Computed values

PBEsol+D3(BJ) predicts that a two-dimensional (2D) nanosheet of BSe (space group R3m) (2L) has an electron affinity χ of 2.67 eV.
HISS gives scheelite LiYF4(001) surface (5.3 Å thick film) an electron affinity χ of 1.30 eV.
HSE03 gives a S_Br center in a sheet of Sr2SeBr2 (1 out of 14) (remark: doubtful) an electron affinity χ of 5.82 eV.
HISS predicts that CsRbTlSb(100) surface (space group Imm2) (4.6 Å thick film) has an electron affinity χ of 1.09 eV.
DFT-r2SCAN predicts that the (111) surface of vacancy-ordered double perovskite K2TiCl6 (space group Fm-3m) (11.2 Å film) has an electron affinity χ of 4.63 eV.
HISS+SOC gives a S_Te center in a sheet of WTe2 (1 out of 24) (remark: doubtful) an electron affinity χ of 3.67 eV.
DFT (LDA) gives a sheet of GeBiTe3 (space group P-31m) (1 layer) an electron affinity χ of 4.51 eV.
DFT (LDA) predicts that tetragonal KBH4(001) surface (13.0 Å thick film) has an electron affinity χ of 1.33 eV.
vdW-DF3-opt2 gives Hg3Zn2Te5(100) surface (space group C2) (20.0 Å thick film) an electron affinity χ of 4.79 eV.
DFT-HSE06 gives LaSeO3F(100) surface (space group P-1) (9.2 Å thick film) an electron affinity χ of 1.96 eV.
DFT-r2SCAN gives GaAl2As3(010) surface (space group Cmc2_1) (10.4 Å thick film) an electron affinity χ of 3.77 eV.
DFT-r2SCAN gives the (001) surface of MgH2OCl2 (space group Pnma) (5.6 Å film) an electron affinity χ of 1.34 eV.